PBE0-D3(BJ) on r2SCAN+rVV10 geometries gives the reaction Si-H + HCl → Si-Cl + H2 of one molecule with one Si-H bond in silicon-rich amorphous SiN:H containing 13 at.% hydrogen (modeled as Si<sub>52</sub>N<sub>56</sub>H<sub>16</sub>) (lowest found in a search over such bonds) (remark: the same calculation in r2SCAN+rVV10 missed its lab check on reaction energies; the glass is a bond-switching model) a reaction energy (relative to the gas-phase molecule and pristine glass, by-product in the gas phase, negative if exothermic) of -1.24 eV.

rev-vdW-DF2 predicts that the reaction Ni(CH3C(CH2)CH3)Cl* → NiCl* + CH3C(CH2)CH3* on Al-terminated Ni2Al3(10-11) (remark: this method puts whole depositions too far uphill) has a reaction energy relative to isolated adsorbed species, without coadsorbate interactions of -0.39 eV.

r2SCAN+rVV10//rev-vdW-DF2 gives RuCl₂(CO)₃* + H* → RuCl(CO)₃* + HCl* on RuAl(110) (Al/Ru termination) (remark: this method puts whole depositions too far uphill; the slab's lower magnetic state isn't used) a reaction energy relative to isolated adsorbed species, without coadsorbate interactions of 0.99 eV.

optB88-vdW//rev-vdW-DF2 gives BF* + * → B* + F* on Ir(100), with * a surface site (remark: not checked against measurements) a reaction energy relative to isolated adsorbed species, without coadsorbate interactions of 1.23 eV.

RPBE//r2SCAN+rVV10 predicts that the reaction NH2* + H2S → SH* + NH3 (surface group's replacement) on amorphous Si2N2O with 1.7 NH2, 3.4 OH and 3.4 NH per nm² (1.18 nm² cell) (remark: not checked against measurements; its edge-sharing tetrahedra may be unusually reactive; one patch of a glass that a learned potential made) has a ΔE<sub>rxn</sub> (separated reactants → separated products) of 0.02 eV.

HSE06-D3(BJ)//r2SCAN+rVV10 gives the reaction SiH3CH3(g) → SiH2CH3* + H* (dissociative adsorption) at two neighbouring top atoms (bare Si and bare Si) on 4H-SiC (0001) surface with the remaining sites H-covered (0.98 nm² cell) (remark: not checked against measurements; its electronic state is in doubt) an energy of reaction, from isolated reactants to product of -3.33 eV.

optB88-vdW//rev-vdW-DF2 predicts that the cleavage of one Br atom from adsorbed SiBr<sub>3</sub>Cl to form SiBr<sub>2</sub>Cl* and Br* on the Sc/Si termination of ScSi(010) (axes chosen so that c < a < b) (remark: not checked against measurements) has a reaction energy relative to isolated adsorbed species, without coadsorbate interactions of -1.35 eV.

optB88-vdW//rev-vdW-DF2 gives the reaction SiH4* + Br* → SiH3* + HBr* on Si-terminated TaSi2(10-12) precovered with 7.9 Br per nm² (1.53 nm² cell) (remark: not checked against measurements; the surface itself rearranges; it may split as it lands; the layer rearranges into a higher form than its reference, and a lower one may exist; an adsorbed state may be short-lived; the layer has a lower arrangement that the search missed; may include a further rebuilding of the surface) a reaction energy relative to isolated adsorbed species, without coadsorbate interactions of 0.67 eV.

r2SCAN on r2SCAN+rVV10 geometries predicts that the reaction Si-O + NH3 → Si-NH2 + H-O of one molecule with one Si-O bond in amorphous La2Si2O7 (at one 1.63 Å bond picked for a low transition state, with the attacked Si bonded to 4 O, and the leaving O to 1 Si and 2 La at angles of 100° and 130° to the bond) (remark: the same calculation in r2SCAN+rVV10 missed its lab check on reaction energies; a learned potential made the glass; other bonds change too; the search is unsure in glasses with a metal; includes a lasting rearrangement of the glass) has an energy of reaction from the separated gas molecule and glass, negative when energetically favored of 0.04 eV.

rev-vdW-DF2 gives the reaction (Cp)* → cyclo[CCHCHCHCH]* + H* on Si-terminated HfSi(210) (axes b < c < a) (remark: not checked against measurements) a reaction energy relative to isolated adsorbed species, without coadsorbate interactions of 0.02 eV.

r2SCAN+rVV10 predicts that the etch step (*Ge)2(*GeH)Ge• + SF4(g) → (*Ge)2(*GeH)GeF + SF3(g) (the dangling bond taking F from SF4) on Ge(100)-(2×1), with one H on each dimer atom (1.28 nm² cell) (remark: not checked against measurements; a structure isn't fully relaxed) has a ΔE (separated reactants → separated products) of -0.77 eV and a desorption energy of the gas-phase product of 0.45 eV.

rev-vdW-DF2 on r2SCAN+rVV10 geometries predicts that the reaction Mg-O + HF → Mg-F + H-O of one molecule with one Mg-O bond in a-CaMgSi<sub>2</sub>O<sub>6</sub> (at one 2.14 Å bond picked as typical, with the attacked Mg bonded to 4 O, and the leaving O to 1 Si and 3 Mg at angles of 88°, 116° and 133° to the bond) (remark: the same calculation in r2SCAN+rVV10 missed its lab check on reaction energies; a learned potential made the glass; other bonds change too; the search is unsure in glasses with a metal; the molecule falls apart with no barrier) has an energy of reaction from the separated gas molecule and glass, negative when energetically favored of -0.58 eV.

r2SCAN+rVV10//rev-vdW-DF2 gives the elementary step Al(CH<sub>3</sub>)F* + * → AlF* + CH<sub>3</sub>* on Rh(100) (remark: this method puts whole depositions too far uphill) a reaction energy relative to isolated adsorbed species, without coadsorbate interactions of -0.59 eV.

optB88-vdW//rev-vdW-DF2 predicts that the reaction N2H4* → 2 NH2* on Ru(0001) precovered with 3.1 Me-amd per nm² (1.59 nm² cell, Me-amd: N,N'-dimethylacetamidinate) (remark: not checked against measurements) has a reaction energy relative to isolated adsorbed species, without coadsorbate interactions of -2.10 eV.

RPBE//rev-vdW-DF2 gives the reaction Hf(MeCp)N* → HfN* + (MeCp)* on Hf/N-terminated HfN(100) (remark: this method puts whole depositions too far uphill) a reaction energy relative to isolated adsorbed species, without coadsorbate interactions of 0.79 eV.

rev-vdW-DF2 gives CH<sub>2</sub>C(O)CHCCH_ads → CH<sub>2</sub>C(O)CHCC_ads + H_ads on aluminum-terminated NiAl(100) (remark: not checked against measurements) a reaction energy relative to isolated adsorbed species, without coadsorbate interactions of 0.36 eV.

HSE06-D3(BJ)//r2SCAN+rVV10 gives the reaction CH3* + H* → CH4(g) (recombinative desorption) at two bonded surface atoms (Ga-CH3 and As-H) on +1.5% in-plane-strained GaAs(110) with no spectator adsorbates (1.39 nm² cell) (remark: not checked against measurements) an overall reaction energy, products separated of -0.06 eV, a ΔE<sub>rxn</sub> (adsorbed products, before desorption) of -0.28 eV and an E<sub>des</sub> of the gaseous product of 0.23 eV.

RPBE//r2SCAN+rVV10 gives the etch step HBr(g) → Br (held as an anion, near the surface but with no covalent bond to it) + H (on 1 O) (HBr splitting its H-Br bond, starting over In and O) on bixbyite In<sub>2</sub>O<sub>3</sub>(111) hydroxylated with 3.4 bridging OH nm⁻² (1.78 nm² cell) (remark: not checked against measurements) a ΔE<sub>rxn</sub> from isolated reactants to product of -1.21 eV and an energy of the same dissociation relative to the separated reactants, product in its lowest-energy structure found even if bonded otherwise than in the equation of -1.28 eV.

RPBE//rev-vdW-DF2 gives the surface reaction cyclo[CH(SiCl<sub>3</sub>)CHCHCHCH]* → (Cp)* + SiCl<sub>3</sub>* on ZrSi<sub>2</sub>(021) (Si-terminated, lattice axes ordered c < a < b) (remark: not checked against measurements) a reaction energy relative to isolated adsorbed species, without coadsorbate interactions of -0.34 eV.

PBE0-D3(BJ) on r2SCAN+rVV10 geometries predicts that the reaction Ge-O + HBr → Ge-Br + H-O of one molecule with one Ge-O bond in a-GeO<sub>2</sub> (mean over 3 typical bonds) (remark: the same calculation in r2SCAN+rVV10 missed its lab check on reaction energies; a learned potential made the glass; at some sites the attacked bond doesn't fully break) has an energy of reaction from the separated gas molecule and glass, negative when energetically favored of 0.44 eV.

HSE06-D3(BJ)//r2SCAN+rVV10 with a ωB97M-V cluster correction predicts that the reaction GeH2C4H9* → GeH3* + CH2C(CH3)2(g) (β-hydride elimination; the group's β H atom goes to the Ge atom that bore the alkyl) at the two atoms of one dimer (Ge-GeH2C4H9 and Ge-H) on otherwise H-covered Si(001)-2×1, with its top layer of Ge (2.36 nm² cell) (remark: not checked against measurements) has an energy of reaction including desorption of the gaseous product of 1.22 eV, a reaction energy with the products still adsorbed of 1.00 eV and a desorption energy E<sub>des</sub> of the gaseous product of 0.22 eV.

r2SCAN+rVV10 predicts that the etch step *Sr + *OH + HF(g) + HF(g) → *Sr-F + HF(g) + H2O(g) (HF turning OH into H2O, with a second HF as the proton's relay, with its F going to Sr) on hydroxylated tetragonal SrTiO3(001), SrO-ended, with 3.3 OH that bridge two Sr and 3.3 lattice OH per nm² (1.21 nm² cell) (remark: not checked against measurements; other bonds change too; the surface is metastable, as it has a lower form) has a ΔE<sub>rxn</sub> (separated reactants → separated products) of -0.06 eV and a ΔE from separated reactants to adsorbed products, prior to desorption of -3.03 eV.

r2SCAN+rVV10 gives the reaction Si-OH + CH3OH → Si-OCH3 + H2O of one molecule with one Si-OH bond in amorphous SiO2 with one OH group to six Si (modelled as Si36O75H6) (at one 1.61 Å bond picked as typical, with the attacked Si bonded to 4 O, and the leaving O to 1 H and 1 Si at an angle of 123° to the bond) (remark: this method missed its lab check on reaction energies; the glass is a bond-switching model) a reaction energy (relative to the gas-phase molecule and pristine glass, by-product in the gas phase, negative if exothermic) of 0.05 eV.

optB88-vdW//rev-vdW-DF2 gives the reaction SiH<sub>3</sub>CH<sub>3</sub>* → SiH<sub>2</sub>CH<sub>3</sub>* + H* on Si-terminated CoSi<sub>2</sub>(111) precovered with 6.3 CH<sub>2</sub>CHCH<sub>2</sub> per nm² (1.12 nm² cell) (remark: not checked against measurements; the surface itself rearranges; the layer rearranges into a higher form than its reference, and a lower one may exist; the search may have missed a lower arrangement of the layer) a reaction energy relative to isolated adsorbed species, without coadsorbate interactions of 0.57 eV.